Simulation summary

[r2SCAN] YPbPI₂ (space group P6̄m2): average electron effective mass = 1.11 m_e
[LAK] HfTiZr2S8 (space group C222): computed lowest direct band-gap energy E_dir = 0.554 eV
[r2SCAN] Nb₂CN (space group P4/mmm), [001]–[110] shear strain: +3% (remark: doubtful: the differences between the cells may be largely numerical noise or rounding): density of states within about 0.2 eV of the Fermi energy = 0.434 states/eV per atom
[r2SCAN+rVV10] Al₄B₄N₇As (space group Pm): heat of formation = -0.87 eV/atom
[LDA] Ga2SeS (space group P-6m2): GH = 20.66 GPa, modulus of elasticity (Hill average) = 51.80 GPa, elastic stiffness c11 = 112.5 GPa, elastic stiffness c12 = 31.19 GPa, elastic stiffness c13 = 12.72 GPa
[mBJ] lanthanum copper oxyselenide (space group P4/nmm), -2% isotropic strain within the (001) plane: computed lowest direct band-gap energy E_dir = 1.884 eV; vs expt.: unstrained LaCuOSe (P4/nmm): band gap 2.8 eV (direct)
[r2SCAN+D3(BJ)] In₄Ga₄SSe₇ (space group Pm), +1.2% uniaxial deformation along [010]: harmonic average of the effective mass of holes over crystal directions = 0.262 m_e, E_strain = 0.815 meV/atom, longitudinal stress in uniaxial tension (+) or compression (−) = 0.874 GPa
[PET-MAD-S 1.6 (machine-learned potential)] ordered GeS₀.₄Te₀.₆ (space group I4/mmm): volume per atom = 24.3 Å³/atom
[MACE-MPA-0 (machine-learned potential)] CsCl-type ruthenium monosilicide (space group Pm3̄m), external pressure of 4.5 GPa: volume per atom = 12.4 Å³/atom
[HSE06] K₂MnPI (space group Ima2), spin-polarized, FM: largest atomic spin magnetic moment = 4.237 Bohr magnetons
[r2SCAN+rVV10] EuGeN₂ (space group P3m1), same cell size and shape as EuSnN₂: net magnetization = 1.67 μB/atom
[PBE0@PBE] NaTlSb₂S₄ (space group C2/m): computed lowest direct band-gap energy E_dir = 1.677 eV
[MACE-MPA-0 (machine-learned potential)] ordered SnS₀.₂₅Se₀.₇₅ (space group Cm) (remark: doubtful: it includes the strain energy of another functional's geometry): heat of formation = -0.43 eV/atom
[r2SCAN] SrAg₂As₂ (space group I4/mmm): density of states within about 0.2 eV of the Fermi energy = 0.359 states/eV per atom
[PBE] PdCo₂NiO₄ (space group P2/m), -2.25% isotropic strain within the (100) plane (remark: doubtful): density of states within about 0.2 eV of the Fermi energy = 0.264 states/eV per atom
[AM05] T′-lanthanum cuprate (space group I4/mmm) (remark: doubtful): density of states within about 0.2 eV of the Fermi energy = 0.120 states/eV per atom
[PBEsol] SnSi₂O₆ (space group C2), -2.4% isotropic strain within the (100) plane: average electron effective mass = 0.55 m_e
[PET-OMAD-S (machine-learned potential)] ordered AlAs₀.₅Sb₀.₅ (space group R3m), under biaxial strain of +2% in the (112̄0) plane, other dimensions fixed: E_strain = 8.945 meV/atom, half-trace of the in-plane stress tensor (compression negative) = 2.635 GPa
[HSE06+D3(BJ)] LaAgO₂ (space group R3̄m), external pressure of 10 GPa: computed lowest direct band-gap energy E_dir = 4.259 eV
[PBE] Si₅CGe₄ (space group Imm2), +0.5% isotropic strain within the (001) plane: computed bandgap energy = 0.00 eV
[CHGNet 0.3.0 (machine-learned potential)] Nb₂VN₃ (space group P6̄m2), under biaxial strain of +3.6% in the (0001) plane, other dimensions fixed: E_strain = 44.85 meV/atom, half-trace of the in-plane stress tensor (compression negative) = 17.76 GPa
[PBE] Ta₂NbN₃ (space group Imm2), ε = -2.25% along [010], all other strain components zero: density of states within about 0.4 eV of the Fermi energy = 0.090 states/eV per atom
[PBE] aluminum phosphate tridymite (space group P6₃mc), -2.4% isotropic strain within the (0001) plane: perpendicular strain ε⊥ along the (0001) normal = 2.061 %
[HSEsol] VSnSe₄ (space group P2/m): net magnetization = 0.00 μB/atom